* rhombohedral GaGe2As in R3m: r2SCAN meta-GGA incompressibility 71 GPa